Computed values

At the HSE06 hybrid DFT level, interstitial H near the Al2O3/GaAs(001) interface, the GaAs being As-terminated (1.0 Å into the GaAs from interface 2, the lower As-terminated (001) face of GaAs against Al2O3, bonded to 1 As at charge +1, bonded to 1 As at charge -1, Fermi level at the VBM of GaAs, against H2 molecules) (remark: one site in one model; not checked against measurements) shows a formation energy (charge +1) of -0.63 eV, a formation energy (charge 0) of 0.46 eV and a formation energy (charge -1) of 1.07 eV.
At the rev-vdW-DF2 level, atomic H adsorbed on Ni/Si-terminated NiSi(111) precovered with 1.3 (EtCp) per nm² (lateral cell area: 1.54 nm²) (remark: this method missed its lab check on clean surfaces) shows a formation energy (against H2(g)) of -0.62 eV.
At the HISS level, interstitial H near the interface of SiO2 on relaxed Si0.75Ge0.25(001) (5.8 Å into the amorphous SiO2 from interface 2, bonded to 1 O at charge +1, bonded to 1 Si at charge -1, Fermi level at the VBM of Si0.75Ge0.25, against H2 molecules) (remark: one site in one model; its depth differs with its charge; not checked against measurements) shows a formation energy (charge +1) of 1.08 eV and a formation energy (charge -1) of 2.53 eV.
At the HISS level, C_i near SiO2/4H-SiC on the polar (0001) and (0001̄) faces (model 3) (4.8 Å into the amorphous SiO2 from interface 1, the Si face, (0001), of 4H-SiC against SiO2, bonded to 1 O + 1 Si at charge +2, bonded to 1 O + 2 Si at charge -2, Fermi level at the VBM of 4H-SiC, against graphite) (remark: one site in one model; includes a wider rearrangement of the stack; not converged with the cell's size; its depth differs with its charge; not checked against measurements) shows a formation energy (charge -2) of 12.82 eV.